We ran PBEsol (partly with r2SCAN force constants) + T-matrix and Boltzmann transport on Au on Ga's site in ZnInGaO4 (R3m) (ordered model, neutral, 1e20 defects/cm³) (remark: the same calculation in r2SCAN missed its lab check; the real, disordered material conducts heat much less well) and found that its mean inverse phonon lifetime at 1 THz from the defect mass difference alone is 0.42 ns⁻¹ and its mean inverse phonon lifetime at 1.5 THz from the defect mass difference alone is 3.0 ns⁻¹.